Computed values

According to rVV10, ScTeSe4 (C2/m) has a lowest optical phonon at the zone centre (negative if imaginary) of 57.98 cm⁻¹.